Simulation summary

| Crystal | Symmetry | Case | Functional | Result |
|---|---|---|---|---|
| orthorhombic Zr2WRu3Si3 | Amm2, no. 38 | - | r²SCAN | longest Si–X distance (X = first-shell neighbor) 2.781 Å |
| orthorhombic Ge3Si3C2 | Pmm2, no. 25 | ε_[001] = -3.6%, uniaxial | r²SCAN | longest Si–X distance (X = first-shell neighbor) 2.303 Å; average transverse strain 1.060 % |
| orthorhombic Sr4Sn3Si | Pmm2, no. 25 | ε_[001] = +3%, uniaxial | r²SCAN | longest Si–X distance (X = first-shell neighbor) 2.783 Å; average transverse strain -0.551 % |
| monoclinic Sc2Nb2Fe2SiGe3 | Cm, no. 8 | biaxial ε_∥ = -1.5%, (100) plane | r²SCAN | longest Si–X distance (X = first-shell neighbor) 2.735 Å; ε_zz (z normal to the (100) plane) 1.224 % |